Simulation summary

* O2 interstitial in amorphous InGaZnO4 with a low mass density of 5.24 g cm⁻³, at a site beside a void where it rests at charge 0 as a triplet O2 molecule, with O bonded to no metal, and O bonded to no metal: DD-PBE0 (remark: a learned potential made the glass; not checked against measurements, and a related check on crystals missed; one site in one model) (0/2-) transition level below the conduction band 0.79 eV, (0/-) acceptor level below the conduction band 0.77 eV, (-/2-) double acceptor level below the conduction band 0.82 eV